Simulation summary

Nb2PdS6 (C2/m) by r2SCAN+rVV10 → exfoliation energy 22.7 meV/Å², exfoliation energy 75 meV/atom, layer states at Fermi level 0.15 per eV per atom, layer band overlap 0.31 eV, layer work function 5.78 eV
Ba8Pd3Pt (R-3m) by r2SCAN+rVV10 → exfoliation energy 33.1 meV/Å², exfoliation energy 200 meV/atom, layer states at Fermi level 1.18 per eV per atom, layer work function 2.37 eV, layer thickness between outermost nuclei 3.32 Å